First-principles data

O adsorbed on a Co/Ni/Co(0001) sandwich structure strained by +1% by r2SCAN (VASP) => adsorption energy of oxygen at a coverage of 1/4 ML -2.84 eV
chemisorbed O on 1 ML Ru/Ir(111) strained by +8% by r2SCAN (VASP, free layers: 2, k points: 12, layers: 6) => adsorption energy of oxygen at a coverage of 1/4 ML -3.65 eV, O adsorption energy (θ = 1/4 → 1/2 ML) -2.16 eV
O on Ta(110) by the mean of r2SCAN and BEEF-vdW => adsorption energy of oxygen at a coverage of 1/4 ML -5.02 eV, O adsorption energy (θ = 1/4 → 1/2 ML) -4.86 eV, oxygen adsorption energy for the coverage step from 1/2 to 1 ML -4.05 eV, work function change at 1/4 ML -0.35 eV, ν⊥(O) at 1/4 ML 477 cm^-1, energy of interchanging the first and second layers of the O-covered surface 0.00 eV atom⁻¹
chemisorbed O on 1 ML Pt/Os(0001) strained by +4% by the mean of r2SCAN and BEEF-vdW => adsorption energy of oxygen at a coverage of 1/4 ML -0.80 eV, O adsorption energy (θ = 1/4 → 1/2 ML) -0.51 eV, oxygen adsorption energy for the coverage step from 1/2 to 1 ML 0.54 eV, work function change at 1/4 ML 0.52 eV, ν⊥(O) at 1/4 ML 414 cm^-1, energy of interchanging the first and second layers of the O-covered surface 0.16 eV atom⁻¹
oxygen on the (111) face of iridium subjected to -3% strain by the mean of r2SCAN and BEEF-vdW => adsorption energy of oxygen at a coverage of 1/4 ML -1.42 eV, O adsorption energy (θ = 1/4 → 1/2 ML) -1.10 eV, oxygen adsorption energy for the coverage step from 1/2 to 1 ML 0.2 eV, work function change at 1/4 ML 0.33 eV, ν⊥(O) at 1/4 ML 523 cm^-1, energy of interchanging the first and second layers of the O-covered surface 0.00 eV atom⁻¹
chemisorbed O on 1 ML Ru/Ag(111) strained by -3% by HSE06 (our DFT code, free layers: 3, k points: 12, layers: 6) => adsorption energy of oxygen at a coverage of 1/4 ML -3.86 eV, work function change at 1/4 ML -0.31 eV
O on Pt–Cu–Pt(111) by the mean of r2SCAN and BEEF-vdW => adsorption energy of oxygen at a coverage of 1/4 ML -0.81 eV, O adsorption energy (θ = 1/4 → 1/2 ML) -0.25 eV, oxygen adsorption energy for the coverage step from 1/2 to 1 ML 0.89 eV, work function change at 1/4 ML -0.06 eV, ν⊥(O) at 1/4 ML 454 cm^-1, energy of interchanging the first and second layers of the O-covered surface -0.12 eV atom⁻¹
oxygen on the (110) face of molybdenum subjected to +6% strain by BEEF-vdW (VASP, free layers: 2, k points: 12, layers: 4) => adsorption energy of oxygen at a coverage of 1/4 ML -4.11 eV, ν⊥(O) at 1/4 ML 407 cm^-1